{"formula": "O1 Si1 Zr3", "sg": "Cmcm, #63", "case": "(100)-oriented surface, 3.5 Å slab", "xc": "DFT-PBEsol", "surface energy [J/m²]": 1.9}